Calculated properties

compound, case, method, remark, result
amorphous HfO2 with 6.7×10¹⁴ OH/cm², "inhibitor layer of (diethylamino)trimethylsilane (bound by SiMe3(NEt2) + H* → SiC3H9* + C4H11N), 1.19 nm² cell", ωB97M-V//r²SCAN+rVV10, r2SCAN+rVV10 missed its lab check on layers' densities and losses; one patch of a glass that a learned potential made, incremental reaction energy per molecule from 0 to 0.8 molecules per nm² -1.05 eV; incremental reaction energy per molecule from 0.8 to 1.7 molecules per nm² -1.14 eV; incremental reaction energy per molecule from 1.7 to 2.5 molecules per nm² -0.80 eV; incremental reaction energy per molecule from 2.5 to 3.3 molecules per nm² -0.60 eV
clean Cu(111) single-crystal surface, "ordered monolayer of the sulfonic acid C18H38O3S (R-SO3H → RSO3* + ½ H2, R = octadecyl)", optB88-vdW on rev-vdW-DF2 geometries, "not checked against measurements; a small difference, which magnifies errors", differential reaction energy per molecule from 3.64 to 4.55 molecules/nm² (negative = favorable) -3.7 eV; differential reaction energy per molecule from 4.55 to 5.21 molecules/nm² (negative = favorable) -2.7 eV
amorphous Al2O3 with 7.2×10¹⁴ OH/cm², "inhibitor layer of (tert-butyl)(dimethylamino)dimethylsilane (bound by SiMe2(tBu)(NMe2) + H* → SiC6H15* + C2H7N), 1.11 nm² cell", ωB97M-V//r²SCAN+rVV10, r2SCAN+rVV10 missed its lab check on layers' densities and losses; one patch of a glass that a learned potential made; the slab has a lower form; this layer may not form, incremental reaction energy per molecule from 0 to 0.9 molecules per nm² -1.33 eV; incremental reaction energy per molecule from 0.9 to 1.8 molecules per nm² -1.28 eV; incremental reaction energy per molecule from 1.8 to 2.7 molecules per nm² -0.23 eV
bare TiN(100), "inhibitor layer of methanethiol (bound by MeSH → CH3S* + ½ H2), 1.78 nm² cell", RPBE//r²SCAN+rVV10, r2SCAN+rVV10 missed its lab check on layers' densities and losses; its electronic state is in doubt, incremental reaction energy per molecule from 3.9 to 5 molecules per nm² -0.21 eV; incremental reaction energy per molecule from 5 to 5.6 molecules per nm² 0.16 eV; incremental reaction energy per molecule from 5.6 to 6.2 molecules per nm² 0.82 eV; incremental reaction energy per molecule from 6.2 to 6.7 molecules per nm² 1.00 eV
(101) face of α-cristobalite (SiO2) bearing 4.9 chlorine atoms per square nanometer, "inhibitor layer of aniline (bound by aniline + Cl* → C6H6N* + HCl), 1.63 nm² cell", ωB97M-V//r²SCAN+rVV10, r2SCAN+rVV10 missed its lab check on layers' densities and losses; this layer may not form, incremental reaction energy per molecule from 0 to 0.6 molecules per nm² 0.02 eV; incremental reaction energy per molecule from 0.6 to 1.2 molecules per nm² -0.10 eV; incremental reaction energy per molecule from 1.2 to 1.8 molecules per nm² -0.17 eV; incremental reaction energy per molecule from 1.8 to 2.5 molecules per nm² -0.18 eV; incremental reaction energy per molecule from 2.5 to 3.1 molecules per nm² 0.02 eV; incremental reaction energy per molecule from 3.1 to 3.7 molecules per nm² -0.34 eV
bare Ru(0001), "ordered monolayer of the thiol C11H25NS (R-SH → RS* + ½ H2, R = 11-aminoundecyl)", r²SCAN+rVV10 on rev-vdW-DF2 geometries, "not checked against measurements; a small difference, which magnifies errors", differential reaction energy per molecule from 3.97 to 4.54 molecules/nm² (negative = favorable) -3.1 eV; differential reaction energy per molecule from 4.54 to 5.29 molecules/nm² (negative = favorable) -2.8 eV
clean (110) facet of Mo, "inhibitor layer of bis(dimethylamino)dimethylsilane (bound by SiMe2(NMe2)2 → SiC6H17N2* + ½ H2), 1.54 nm² cell", r²SCAN+rVV10, this method missed its lab check on layers' densities and losses; the full layer is bonded otherwise than a lone molecule, incremental reaction energy per molecule from 1.3 to 2 molecules per nm² -0.76 eV
bare anatase TiO2(101) slab, "ordered monolayer of the alcohol C18H38O (R-OH → RO* + H*, R = octadecyl, H* on a surface anion)", rev-vdW-DF2, "not checked against measurements; a small difference, which magnifies errors; at one density or more, protons moved, so the layer isn't quite the equation's product", differential reaction energy per molecule from 2.58 to 3.45 molecules/nm² (negative = favorable) -2.4 eV; differential reaction energy per molecule from 3.45 to 5.17 molecules/nm² (negative = favorable) -2.5 eV